DFT results

W (110), bare, reaction HfCp(NMe2)3 → Hf(C5H5)(NMe2)2* + NMe2* (HfCp(NMe2)3 = (cyclopentadienyl)tris(dimethylamido)hafnium) at a full inhibitor layer of bis(dimethylamino)dimethylsilane (bound by SiMe2(NMe2)2 → SiC4H12N* + C2H6N*; 1.3 per nm²), 1.48 nm² of surface per supercell by r2SCAN+rVV10 (remark: an unconfirmed saddle; the inhibitors move aside, over an unknown barrier) -> Bader atomic charge of the W atom taking part in the reaction, at the transition state 0.22 e, Bader atomic charge of the Hf atom taking part in the reaction, at the transition state 2.25 e, Bader atomic charge of the N atom taking part in the reaction, at the transition state -1.16 e